Calculated properties

DFT (r2SCAN) run on tetragonal HfPd7Sb2 [I4/mmm, No. 139] finished: electron occupation of the 5p subshell per antimony atom = 3.3, barycentre of the filled part of the Sb 5p band referenced to the Fermi energy = -4.23 eV
DFT (r2SCAN) run on cubic lithium hexahydridoplatinate(IV) (Li2PtH6) [Fm-3m, No. 225] finished: electron occupation of the 5d subshell per platinum atom = 8.8, platinum 5d band centre (filled states only, valence band top at zero) = -2.90 eV, electron occupation of the 1s subshell per hydrogen atom = 1.3, hydrogen 1s band centre (filled states only, valence band top at zero) = -2.54 eV
DFT (r2SCAN) run on orthorhombic NiPdRhZr [Pmmm, No. 47] finished: electron occupation of the 4d subshell per zirconium atom = 3.0, barycentre of the filled part of the Zr 4d band referenced to the Fermi energy = -3.02 eV, electron occupation of the 3d subshell per nickel atom = 8.8, barycentre of the filled part of the Ni 3d band referenced to the Fermi energy = -1.65 eV, electron occupation of the 4d subshell per rhodium atom = 8.4, barycentre of the filled part of the Rh 4d band referenced to the Fermi energy = -2.59 eV
DFT (r2SCAN) run on tetragonal Bi3Pd12Te [P4/mmm, No. 123] finished: electron occupation of the 4d subshell per palladium atom = 9.3, barycentre of the filled part of the Pd 4d band referenced to the Fermi energy = -2.78 eV, electron occupation of the 6s subshell per bismuth atom = 1.7, barycentre of the filled part of the Bi 6s band referenced to the Fermi energy = -11.50 eV, electron occupation of the 6p subshell per bismuth atom = 2.9, barycentre of the filled part of the Bi 6p band referenced to the Fermi energy = -4.73 eV
DFT (r2SCAN) run on monoclinic hafnium diphosphate (HfP2O7) [P21/c, No. 14] finished: electron occupation of the 5d subshell per hafnium atom = 1.7, hafnium 5d band centre (filled states only, valence band top at zero) = -3.94 eV, electron occupation of the 3p subshell per phosphorus atom = 1.1, phosphorus 3p band centre (filled states only, valence band top at zero) = -5.27 eV, electron occupation of the 2p subshell per oxygen atom = 5.0, oxygen 2p band centre (filled states only, valence band top at zero) = -2.80 eV
DFT (r2SCAN) run on tetragonal BiIn3Pt12 [P4/mmm, No. 123] finished: electron occupation of the 5d subshell per platinum atom = 9.0, barycentre of the filled part of the Pt 5d band referenced to the Fermi energy = -3.16 eV, electron occupation of the 5s subshell per indium atom = 1.2, barycentre of the filled part of the In 5s band referenced to the Fermi energy = -6.37 eV, electron occupation of the 5p subshell per indium atom = 2.0, barycentre of the filled part of the In 5p band referenced to the Fermi energy = -4.77 eV
DFT (r2SCAN) run on triclinic Bi4O11V2 [P1, No. 1] finished: electron occupation of the 6s subshell per bismuth atom = 1.7, bismuth 6s band centre (filled states only, valence band top at zero) = -7.86 eV, electron occupation of the 6p subshell per bismuth atom = 1.3, bismuth 6p band centre (filled states only, valence band top at zero) = -3.34 eV, electron occupation of the 3d subshell per vanadium atom = 3.0, vanadium 3d band centre (filled states only, valence band top at zero) = -3.36 eV
DFT (r2SCAN) run on Ni2Rh5Ir2 [P-1] finished: electron occupation of the 3d subshell per nickel atom = 8.7, barycentre of the filled part of the Ni 3d band referenced to the Fermi energy = -2.09 eV, electron occupation of the 4d subshell per rhodium atom = 8.2, barycentre of the filled part of the Rh 4d band referenced to the Fermi energy = -3.19 eV, electron occupation of the 5d subshell per iridium atom = 7.8, barycentre of the filled part of the Ir 5d band referenced to the Fermi energy = -3.84 eV
r²SCAN+rVV10 run on rhombohedral K4S8U3Zr [R-3m, No. 166] finished: electron occupation of the 3p subshell per potassium atom = 6.0, barycentre of the filled part of the K 3p band referenced to the Fermi energy = -15.36 eV, electron occupation of the 6d subshell per uranium atom = 2.2, electron occupation of the 5f subshell per uranium atom = 3.0, barycentre of the filled part of the U 5f band referenced to the Fermi energy = -0.99 eV, electron occupation of the 4d subshell per zirconium atom = 2.7
r²SCAN+U run on monoclinic chromium(III) tetraphosphate (Cr2P4O13) [P21/c, No. 14] finished: electron occupation of the 3d subshell per chromium atom = 4.0, chromium 3d band centre (filled states only, valence band top at zero) = -2.35 eV, electron occupation of the 3p subshell per phosphorus atom = 1.1, phosphorus 3p band centre (filled states only, valence band top at zero) = -6.44 eV, electron occupation of the 2p subshell per oxygen atom = 5.0, oxygen 2p band centre (filled states only, valence band top at zero) = -3.84 eV
DFT (r2SCAN) run on monoclinic Ag3Al2Ga3 [C2/m, No. 12] finished: electron occupation of the 3p subshell per aluminum atom = 2.2, barycentre of the filled part of the Al 3p band referenced to the Fermi energy = -3.96 eV
DFT (r2SCAN) run on orthorhombic Mg5Pt6Sn [Cmmm, No. 65] finished: electron occupation of the 5d subshell per platinum atom = 9.3, barycentre of the filled part of the Pt 5d band referenced to the Fermi energy = -3.61 eV, electron occupation of the 5s subshell per tin atom = 1.5, barycentre of the filled part of the Sn 5s band referenced to the Fermi energy = -8.64 eV, electron occupation of the 5p subshell per tin atom = 3.1, barycentre of the filled part of the Sn 5p band referenced to the Fermi energy = -4.71 eV
DFT (r2SCAN) run on tetragonal Ga6LaPt [P4/mmm, No. 123] finished: electron occupation of the 5d subshell per lanthanum atom = 2.1, barycentre of the filled part of the La 5d band referenced to the Fermi energy = -2.77 eV, electron occupation of the 4f subshell per lanthanum atom = 0.2, barycentre of the filled part of the La 4f band referenced to the Fermi energy = -1.33 eV, electron occupation of the 5d subshell per platinum atom = 8.9, barycentre of the filled part of the Pt 5d band referenced to the Fermi energy = -4.11 eV
DFT (r2SCAN) run on orthorhombic La3RhSi2 [Pnma, No. 62] finished: electron occupation of the 3p subshell per silicon atom = 3.0, barycentre of the filled part of the Si 3p band referenced to the Fermi energy = -1.86 eV
DFT (r2SCAN) run on monoclinic K2Mg2Nb4O13 [C2/m, No. 12] finished: electron occupation of the 3p subshell per potassium atom = 6.0, potassium 3p band centre (filled states only, valence band top at zero) = -10.96 eV, electron occupation of the 4d subshell per niobium atom = 2.6, niobium 4d band centre (filled states only, valence band top at zero) = -3.20 eV, electron occupation of the 2p subshell per oxygen atom = 5.0, oxygen 2p band centre (filled states only, valence band top at zero) = -1.87 eV
DFT (r2SCAN) run on hexagonal Au4Ge2Hf3 [P-62m, No. 189] finished: electron occupation of the 4p subshell per germanium atom = 3.3, barycentre of the filled part of the Ge 4p band referenced to the Fermi energy = -4.18 eV
r²SCAN+rVV10 run on orthorhombic CdCsPrTe3 [Cmcm, No. 63] finished: electron occupation of the 5p subshell per cesium atom = 6.0, cesium 5p band centre (filled states only, valence band top at zero) = -8.36 eV, electron occupation of the 5d subshell per praseodymium atom = 1.9, electron occupation of the 4d subshell per cadmium atom = 10, cadmium 4d band centre (filled states only, valence band top at zero) = -8.44 eV, electron occupation of the 5s subshell per tellurium atom = 1.8
DFT (r2SCAN) run on rhombohedral Co2RuSc4Sn [R-3m, No. 166] finished: electron occupation of the 5s subshell per tin atom = 1.4, barycentre of the filled part of the Sn 5s band referenced to the Fermi energy = -7.99 eV, electron occupation of the 5p subshell per tin atom = 3.4, barycentre of the filled part of the Sn 5p band referenced to the Fermi energy = -2.74 eV
DFT (r2SCAN) run on Gd4BC2Br3 [P21/m] finished: electron occupation of the 5d subshell per gadolinium atom = 1.9, barycentre of the filled part of the Gd 5d band referenced to the Fermi energy = -3.30 eV, electron occupation of the 4f subshell per gadolinium atom = 7.1, barycentre of the filled part of the Gd 4f band referenced to the Fermi energy = -5.20 eV, electron occupation of the 2p subshell per boron atom = 2.3, electron occupation of the 2p subshell per carbon atom = 3.3
DFT (r2SCAN) run on monoclinic NaO7P2Yb [P21/c, No. 14] finished: electron occupation of the 2p subshell per oxygen atom = 5.0, oxygen 2p band centre (filled states only, valence band top at zero) = -2.85 eV
DFT (r2SCAN) run on orthorhombic Fe2InSc [Pmma, No. 51] finished: electron occupation of the 5p subshell per indium atom = 2.6, barycentre of the filled part of the In 5p band referenced to the Fermi energy = -2.88 eV
DFT (r2SCAN) run on tetragonal Co2Zn [I4/mmm, No. 139] finished: electron occupation of the 3d subshell per cobalt atom = 7.9, barycentre of the filled part of the Co 3d band referenced to the Fermi energy = -2.60 eV, electron occupation of the 3d subshell per zinc atom = 10, barycentre of the filled part of the Zn 3d band referenced to the Fermi energy = -7.68 eV
DFT (r2SCAN) run on tetragonal AsCu2La2O2Te [P4mm, No. 99] finished: electron occupation of the 5s subshell per tellurium atom = 1.8, barycentre of the filled part of the Te 5s band referenced to the Fermi energy = -11.51 eV, electron occupation of the 5p subshell per tellurium atom = 4.7, barycentre of the filled part of the Te 5p band referenced to the Fermi energy = -3.04 eV
DFT (r2SCAN) run on beta-MgPd3 [Pm-3m] finished: electron occupation of the 4d subshell per palladium atom = 9.5, barycentre of the filled part of the Pd 4d band referenced to the Fermi energy = -2.58 eV